Within B3LYP-D4/C-PCM, the first transition state in the aqueous cleavage of the Hf-O bond of Hf(OSiH3)2(OH)-OSiH3 (a cluster model of a silicate of Hf) by H2O2 (keeping its O-O bond) (3 further explicit waters, etchant at 1 mol/L, a path on which the metal first binds the new group; at this point: Hf-O forms and H transfer) is found to have a Hf-O bond distance (bond to the leaving group) of 2.067 Å, a magnitude of the imaginary vibrational frequency of 958 cm-1, an interatomic distance r(Hf-O) for the developing bond of 2.407 Å and an angle of the bond being formed to the leaving-group bond of 79 deg.
Within B3LYP-D4/C-PCM, the second transition state in the aqueous cleavage of the Hf-O bond of Hf(OH)3-OTi(OH)3 (a cluster model of doped or mixed HfO2) by H2O2 (keeping its O-O bond) (3 further explicit waters, etchant at 1 mol/L, a path on which the metal first binds the new group; at this point: H transfer) is found to have a Hf-O bond distance (bond to the leaving group) of 2.030 Å and a magnitude of the imaginary vibrational frequency of 579 cm-1.